Computed values

Crystal, System, Method, Remark, Result
bare (-111) surface of monoclinic HfO2, "band of the antisymmetric Mo-F stretch of F bonded to Mo (one mode per cell) at the reacting site after the step MoF6 → MoF5* + F*, 1.3 nm² surface cell", DFT (PBEsol), "other bonds also changed, which the equation doesn't show; the product may have lower forms", average bond length for the stretching mode 1.847 angstrom
Mo(110) with no preadsorbed species, "band of the symmetric N-H stretch of NH2 bonded to Mo and N (one mode per cell) at the reacting site after the step N2H4 → NHNH2* + H* (N2H4 dissociates at a bond to H), 1.1 nm² surface cell", r²SCAN+rVV10, the product may have lower forms, "average bond length for the stretching mode 1.021 angstrom; interatomic force constant along the bond axis, from the Cartesian Hessian 38.1 eV/Å²"
α-cristobalite SiO2(101) surface with 4.9 single silanol groups per nm², "band of the O-H stretch of hydrogen-bonded OH bonded to Si (the lower in wavenumber of 2 such; one mode per cell) at the reacting site after the step Si-O-H* + HfCl4 → Si-O-HfCl3* + HCl (earlier: SiCl4 binds at O-H and loses Cl as HCl, then H2O replaces the grafted group's Cl with OH, releasing HCl (three times)), 1.6 nm² surface cell", DFT (PBEsol), the product may have lower forms, average bond length for the stretching mode 1.009 angstrom
β-Si3N4(0001) functionalized with NH2 at 6.0/nm² and NH at 6.0/nm², "band of the symmetric N-H stretch of NH2 bonded to Hf (the lower in wavenumber of 2 such; one mode per cell) at the reacting site before the step N-HfCl(NH2)2* + NH3 → N-Hf(NH2)3* + HCl (earlier: HfCl4 binds at N-H and loses Cl as HCl, then NH3 replaces the grafted group's Cl with NH2, releasing HCl (twice)), 1.5 nm² surface cell", DFT (PBEsol), -, average bond length for the stretching mode 1.029 angstrom
Ru(0001) with no preadsorbed species, "band of the symmetric C-H stretch of CH3 bonded to In (2 modes per cell) at the reacting site after the step InMe3 → InMe2* + Me*, 1.0 nm² surface cell", DFT (PBEsol), the product may have lower forms, average bond length for the stretching mode 1.101 angstrom
amorphous InGaZnO4 surface model (OH coverage = 6.9 nm⁻²), "band of the Ga-O stretch of O bonded to Ga and Si (one mode per cell) at the reacting site after the step O-Si(SiCl3)Cl2* + H2O → O-Si(SiCl3)Cl(OH)* + HCl (earlier: Si2Cl6 binds at O-H and loses Cl as HCl; SiCl3 = trichlorosilyl), 1.2 nm² surface cell", rev-vdW-DF2, "one small patch, and a learned potential made the glass; the product may have lower forms", average bond length for the stretching mode 1.813 angstrom
"Si(100)-(2×1) with coadsorbed OH and H (one pair per dimer, all OH along one edge of the dimer row)", "band of the antisymmetric Hf-O stretch of O bonded to Hf and Si (mixed with the Si-O stretch of O bonded to Hf and Si; one mode per cell) at the reacting site after the step O-H* + O-HfCl3* → (O)2HfCl2* + HCl (earlier: HfCl4 binds at O-H and loses Cl as HCl), 1.2 nm² surface cell", r²SCAN+rVV10, the product may have lower forms, "average bond length for the stretching mode 1.925 angstrom; interatomic force constant along the bond axis, from the Cartesian Hessian 21.3 eV/Å²; contribution of the assigned motion to the band 67 %"
Ir(111) with no preadsorbed species, "band of the C-C stretch of CH2 bonded to C and Ir (one mode per cell) at the reacting site after the step Ru(EtCp)2 → C14H17Ru* + H* (Ru(EtCp)2 dissociates at a C-H bond of an ethyl's CH3), 1.0 nm² surface cell", rev-vdW-DF2, the product may have lower forms, average bond length for the stretching mode 1.532 angstrom
hydroxylated α-Al2O3(0001) surface with 15.3 bridging OH groups per nm², "band of the Mo-F stretch of F bonded to Mo (mixed with the Al-O stretch of OH bonded to two Al; the lower in wavenumber of 2 such; one mode per cell) at the reacting site before the step O-H* + O-MoF5* → (O)2MoF4* + HF (earlier: MoF6 binds at O-H and loses F as HF), 1.4 nm² surface cell", rev-vdW-DF2, -, average bond length for the stretching mode 1.906 angstrom